{"compound": "interstitially dissolved O at the (103)[010] symmetric tilt boundary in C11b MoSi2", "system": "solute coverage of one atom per 0.99 nm²", "method": "r2SCAN", "remark": "not checked against measurements", "Rice-Wang change in work of separation per solute atom, solute at its most stable site on either fracture surface (negative if embrittling) [eV]": -3.40, "change in work of separation per area, solute in the most favourable surface site on either side of the fracture [J/m^2]": -0.55, "energy to transfer the solute from an interstitial site in bulk MoSi2 to its most stable site on either fracture surface [eV]": -4.75}
{"compound": "the reaction N2H4* → NH2NH* + H* on Rh(111) precovered with 4.0 NH per nm²", "system": "1.01 nm² cell", "method": "RPBE//rev-vdW-DF2", "remark": "not checked against measurements", "surface reaction energy ΔE, each adsorbate in its own cell [eV]": 0.09}
{"compound": "added Na atom in a-SiCN:H (H content 39 at.%)", "system": "in charge state 0, mean value across supercells", "method": "r2SCAN", "remark": "the glass is a bond-switching model; charge or spin leaves the guest in some cells", "Bader net charge qB of Na at the top of the migration barrier [e]": 0.70, "M_tot (migration transition state) [μ_B]": 1, "minimum Na–neighbour separation at the saddle point of the migration path [angstrom]": 2.21, "saddle-point strain energy of the amorphous network during migration [eV]": 1.25}
{"compound": "reaction AlBrI2(g) + e⁻ → AlBrI(g) + I⁻(g)", "method": "CCSD(T)//ωB97X-D3(BJ)", "remark": "not checked against measurements", "minimum energy thermochemically required for the reaction at 0 K [eV]": 0.40}
{"compound": "hydroxylated monoclinic ZrO2(001), with 7.5 bridging OH per nm²", "system": "reaction O-H* + O-Hf(NEtMe)3* → (O)2Hf(NEtMe)2* + HNEtMe (later ligand exchange; following O-H* + Hf(NEtMe)4 → O-Hf(NEtMe)3* + HNEtMe; the grafted Hf is bonded to two O and one OH of the surface), 1.07 nm² cell", "method": "transition-state theory on ωB97M-V//r2SCAN+rVV10", "remark": "r2SCAN+rVV10 missed its lab check on barriers", "log10 of the rate constant in s⁻¹ at 100 °C": 6.6, "log10 of the rate constant in s⁻¹ at 200 °C": 7.9, "log10 of the rate constant in s⁻¹ at 300 °C": 8.8, "log10 of the rate constant in s⁻¹ at 400 °C": 9.4}
{"compound": "8-formula-unit anatase TiO2 supercell with 7 Sn substituted for Ti", "system": "stress-free P-42m structure, single quasirandom configuration, ideal anatase frame with a ≤ b, single-domain state at fixed strain and 0 K", "method": "LDA", "remark": "the same calculation in r2SCAN+rVV10 missed its lab check", "average static permittivity ⟨εs⟩": 11.2, "static relative permittivity along the a axis": 12.0, "static dielectric constant along b": 12.0, "c-axis static dielectric constant": 9.46}
{"compound": "MnP-type NiSi", "space_group": "Pnma, no. 62", "system": "vanadium atom occupying a nickel lattice site", "method": "r2SCAN", "remark": "not checked against measurements", "relaxation volume [Å3]": 6.1, "solute local moment [μ_B]": 0.7, "total magnetization change on defect formation [μ_B]": 1.1, "biaxial strain coefficient of the formation energy, (001) plane, tensile strain positive [meV/%]": -14, "strain derivative of the defect formation energy under uniaxial tension along [100] [meV/%]": -43}
{"compound": "quartz (SiO2)", "space_group": "P3_221, no. 154", "system": "iron at an interstitial site (Fe_i), most stable configuration of each charge state", "method": "HSE06", "remark": "energies and stresses disagree on it; not checked against measurements", "relaxation volume at charge +2, Fermi level at the top of the valence band [Å3]": 2.7, "relaxation volume for q = +2, EF at the CBM [Å3]": 36.3}
{"compound": "the gas-phase dissociative ionization e⁻ + MoO2Cl(OH) → MoO2Cl + OH⁺ + 2 e⁻", "method": "B2GP-PLYP-D3(BJ)//ωB97X-D3(BJ)", "remark": "not checked against measurements", "minimum energy thermochemically required for the reaction at 0 K [eV]": 17.61}
{"compound": "bare, unpassivated (100) TiN", "system": "Cl atom (bonded to Si, and to Ti of the surface; Cl-Si 2.12 Å, Cl-surface Ti 2.77 Å) of intact adsorbed Si(nPr)Cl3, adsorption density 0.86 nm⁻²", "method": "RPBE ΔSCF on r2SCAN+rVV10 geometries", "remark": "not checked against measurements; at best metastable, as a reacted form is lower; a bond of the surface opens", "core-level Cl 2p3/2 binding-energy shift (relative to Cl bonded to Si in gaseous Si(nPr)Cl3, after adding the adsorbate-free surface's work function) [eV]": -3.02}
{"compound": "Ni(tmeda)Cl2 adsorbed on Ni(111)", "system": "tmeda: tetramethylethylenediamine", "method": "optB88-vdW//rev-vdW-DF2", "remark": "the same calculation in rev-vdW-DF2 missed its lab check; some starts fell apart, so it may be short-lived", "adsorption energy ΔE_ads (exothermic negative) [eV]": -2.35, "formation energy E_f with respect to solid nickel and gaseous CH4, NH3, HCl and H2 [eV]": 2.53}
{"compound": "single V atom on suspended graphene with one C vacancy and N substituted at all 3 rim sites", "method": "r2SCAN+rVV10", "remark": "not checked against measurements; leaving the opening costs more", "out-of-plane migration barrier through the layer from the landing site [eV]": 2.70}
{"compound": "interstitial O at the 180° domain wall on (010) in polar orthorhombic (Pca21) Hf0.5Zr0.5O2", "system": "tetragonal distortion pattern retained, polar layers in registry, alternating (001) cation planes, q = -2, defect at fractional coordinates (0, 0, 0.5) of the nonpolar parent, 53 Å² of wall per defect", "method": "r2SCAN on r2SCAN+rVV10 geometries", "remark": "not checked against measurements; the defect partly reverses its neighbours; the defect changes its form as the wall passes; uncorrected for its images' field, which can attract the wall", "absolute difference in defect energy between the two domains [eV]": 0.001}
{"compound": "bare copper(111)", "system": "H2O adsorbed on a full inhibitor layer of 2,2,6,6-tetramethyl-3,5-heptanedione (enol) (bound by Hthd → C11H19O2* + ½ H2; 1.3 per nm²), slab cell with a surface area of 1.48 nm²", "method": "r2SCAN+rVV10", "remark": "this method missed its lab check on layers' densities and losses; includes a rearrangement of the surface", "adsorption energy of the intact molecule, negative when bound [eV]": -0.71}
{"compound": "adsorbed NH2 on Mo(110) with preadsorbed Br at 6.2 atoms/nm²", "system": "lateral cell area: 1.12 nm²", "method": "rev-vdW-DF2", "remark": "this method missed its lab check on clean surfaces", "formation energy relative to NH3(g) and H2(g) [eV]": -1.09, "coverage-induced change in adsorption energy from the clean surface (positive if weaker) [eV]": 0.15}
{"compound": "H atom in an interstitial position near the boundary between orthorhombic Hf0.5Zr0.5O2(100) and amorphous SiO2", "system": "0.9 Å into the amorphous SiO2 from interface 1, bonded to 1 O at charge +1, bonded to 1 Si at charge -1, Fermi level at the VBM of orthorhombic Hf0.5Zr0.5O2, against H2 molecules", "method": "HSE06", "remark": "one site in one model; the H stays a proton, with its electrons on the stack's own atoms; not checked against measurements", "formation energy for a defect charge of 0 [eV]": 1.77}